{"formula": "initially bare Si(100), with buckled dimers (p(2×2)), then modified (added F: 6.8 per nm²)", "case": "recoil ejection of SiF from the surface, kick along the outward normal to the group SiF as a whole, which has 3 Si-Si bonds to the surface and whose Si lies 1.51 Å below the highest atom, 1.18 nm² cell at 0 K", "xc": "r²SCAN molecular dynamics", "remark": "this method missed its lab check on differences between elements' cohesive energies; the threshold for a recoil of one of its atoms alone could be quite different", "threshold recoil energy [eV]": 8.17, "ratio of the threshold recoil energy to the frozen-atom removal energy": 1.30}
{"formula": "initially bare Cu(111), then modified (added Br: 1.5 per nm²)", "case": "recoil ejection of CuBr from the surface, kick along the outward normal to the group CuBr as a whole with ligands that it shared with its neighbours, which has 9 Cu-Cu and 2 Br-Cu bonds to the surface and whose Cu lies 2.02 Å below the highest atom, 0.66 nm² cell at 0 K", "xc": "r²SCAN molecular dynamics", "remark": "this method missed its lab check on differences between elements' cohesive energies; the threshold for a recoil of one of its atoms alone could be quite different", "threshold recoil energy [eV]": 5.06, "ratio of the threshold recoil energy to the frozen-atom removal energy": 1.03}
{"formula": "α-quartz SiO2(0001) with 9.7 geminal silanols per nm²", "case": "recoil ejection of OH from the surface, kick along the outward normal to the group OH as a whole, which has 1 O-Si bond to the surface and whose O lies 0.01 Å below the highest atom, 1.44 nm² cell at 0 K", "xc": "r²SCAN molecular dynamics", "remark": "not checked against measurements; the threshold for a recoil of one of its atoms alone could be quite different", "threshold recoil energy [eV]": 7.83, "ratio of the threshold recoil energy to the frozen-atom removal energy": 1.23}
{"formula": "clean W(110) surface after addition of 4.7 Cl/nm²", "case": "recoil ejection of Cl from the surface, kick along the outward normal to the Cl atom, which has 3 Cl-W bonds to the surface and is outermost, 0.85 nm² cell at 0 K", "xc": "r²SCAN molecular dynamics", "remark": "this method missed its lab check on differences between elements' cohesive energies", "threshold recoil energy [eV]": 4.33, "ratio of the threshold recoil energy to the frozen-atom removal energy": 1.02}
{"formula": "clean TiN(100) surface after addition of 5.6 O/nm²", "case": "recoil ejection of O from the surface, kick along the outward normal to the O atom, which has 2 O-Ti bonds to the surface and is outermost, 0.71 nm² cell at 0 K", "xc": "r²SCAN molecular dynamics", "remark": "not checked against measurements", "threshold recoil energy [eV]": 9.62, "ratio of the threshold recoil energy to the frozen-atom removal energy": 1.12}
{"formula": "fluorinated monoclinic HfO2(-111) surface with 18.3 F atoms per nm²", "case": "recoil ejection of O from the surface, kick 25° from the outward normal at a random open azimuth to the O atom, which has 3 O-Hf bonds to the surface and lies 1.84 Å below the highest atom, 1.31 nm² cell at 0 K", "xc": "r²SCAN molecular dynamics", "remark": "not checked against measurements", "threshold recoil energy [eV]": 11.3, "ratio of the threshold recoil energy to the frozen-atom removal energy": 1.14}